{"compound": "(010) ZnNa₂PH surface", "space_group": "P2₁/m, No. 11", "system": "9.9 Å film", "method": "HSE12", "remark": "doubtful: it includes the strain energy of another functional's geometry", "surface energy γ [J/m^2]": 0.5}
{"compound": "(110) LaCaS₂ surface", "space_group": "P4/mmm, No. 123", "system": "8.6 Å film", "method": "optB88-vdW", "remark": "doubtful: it includes the strain energy of another functional's geometry", "surface energy γ [J/m^2]": 0.7}
{"compound": "(010) magnesium orthogermanate surface", "space_group": "Pbam, No. 55", "system": "4.5 Å film", "method": "DFT (r2SCAN)", "remark": "doubtful: the reference from which the result counts may be unsound", "surface energy γ [J/m^2]": 1.6}
{"compound": "(110) InLiK₂As₂ surface", "space_group": "Cmce, No. 64", "system": "4.9 Å film", "method": "optPBE-vdW", "remark": "doubtful: it includes the strain energy of another functional's geometry", "surface energy γ [J/m^2]": 0.5}